Computed values

amorphous InGaZnO4 of low density (5.53 g/cm³), O atom (bonded to 2 In and 2 Zn; 3.35 Å from the defect) at an O vacancy holding one H (charge +1; as H on metal; the missing O was bonded to 3 In and 1 Ga; nearest metals Ga at 1.9 Å, In at 2.2 Å, In at 2.4 Å, In at 2.6 Å and Zn at 3.3 Å) by r2SCAN (remark: not checked against measurements; a learned potential made the glass; includes a lasting rearrangement of the glass; without the cell's charged background, about 0.2 eV higher per unit of positive charge; with the core hole its sign may differ) → O 1s BE shift (initial state only) vs. mean O BE of the defect-free film -0.27 eV, ΔEB(O 1s, initial state) with respect to the same site in the defect-free cell 0.08 eV